Computed values

| Formula | Case | Functional | Remark | Result |
|---|---|---|---|---|
| amorphous InGaZnO4 | O atom (neighbours Ga at 1.82 Å (which has 4 O), Zn at 1.91 Å (4 O), In at 2.27 Å (6 O); 1.47 Å from the defect) at an O vacancy (charge +2; the missing O was bonded to 1 In and 2 Ga; nearest metals Ga at 1.9 Å, Ga at 2.2 Å, In at 2.3 Å, Zn at 2.8 Å and Zn at 2.9 Å), 1 eV broadening, energy scale calibrated to ZnO's measured peak | LAK with a full core hole on r2SCAN geometries | not checked against measurements; a learned potential made the glass | absolute height of the 1st of 3 peaks in the oxygen K-edge absorption spectrum 0.96 Mb; oxygen K-edge photoabsorption cross section at peak 2 of 3 0.77 Mb; maximum cross-section of the 3rd of 3 peaks in the O K-edge absorption spectrum 0.49 Mb |
| amorphous In2O3 | O atom (of a hydroxyl; neighbours In at 2.27 Å (which has 6 O), In at 2.33 Å (6 O); H at 0.978 Å; 0.98 Å from the defect) at interstitial H (charge +1; as a hydroxyl; nearest metals In at 2.6 Å, In at 2.8 Å, In at 2.9 Å, In at 3.2 Å and In at 3.3 Å), 1 eV broadening, energy scale calibrated to ZnO's measured peak | r2SCAN with a full core hole | not checked against measurements; a learned potential made the glass | absolute height of the 1st of 2 peaks in the oxygen K-edge absorption spectrum 1.50 Mb; oxygen K-edge photoabsorption cross section at peak 2 of 2 0.96 Mb |
| amorphous In-Ga-Zn oxide (In:Ga:Zn = 1:1:4) | O atom (neighbours Zn at 1.97 Å (which has 4 O), Ga at 1.98 Å (5 O), Zn at 2.01 Å (4 O), Zn at 2.05 Å (4 O)), defect-free, quenched sample 2, 1 eV broadening, energy scale calibrated to ZnO's measured peak | r2SCAN with half a core hole | not checked against measurements; a learned potential made the glass | absolute height of the 1st of 3 peaks in the oxygen K-edge absorption spectrum 1.01 Mb; oxygen K-edge photoabsorption cross section at peak 2 of 3 1.01 Mb; maximum cross-section of the 3rd of 3 peaks in the O K-edge absorption spectrum 0.93 Mb |